## InPd4BiSb2 [Cm], Cm order
GGA-PBEsol results
formation enthalpy: -0.43 eV per atom